Task: estimate the HSEsol result for rutile VO₂(101) (9.5 Å film).
Answer: largest atomic spin magnetic moment 1.256 Bohr magnetons